HSE06 gives NaHfPO5 (C2/c) a calculated energy band gap of 6.44 eV.
DD-r²SCANH gives Y3NbO7 (Pnma) a calculated energy band gap of 5.20 eV.
HSE06 gives LaAg2Si2 (I4/mmm, #139) a calculated energy band gap of 0.00 eV.
SCAN+rVV10 gives In3AlSb4 (P2/m) a calculated energy band gap of 0.00 eV.